{"compound": "the gas-phase dissociation Fe(dmbd)(CO)2 → Fe(dmbd)(CO) + CO", "system": "dmbd: 2,3-dimethylbutadiene", "method": "B2GP-PLYP-D3(BJ)//ωB97X-D3(BJ)", "remark": "not checked against measurements; a ground state's spin is unsure; spin-contaminated", "BDE at 0 K [eV]": 1.19}